Formula, System, Theory, Remark, Mass-weighted displacement ΔQ between the charge states (+2/+1) [amu^½ Å]
interstitial oxygen near the interface between amorphous Al2O3 and bixbyite In2O3(001), "0.0 Å into the amorphous Al2O3 from interface 2, bonded to 2 Al + 1 O at charge +2, bonded to 4 In at charge -2", DFT-HSE06, one site in one model; a metastable level; not converged with the cell's size; this method missed its lab check; includes rebonding, 5.0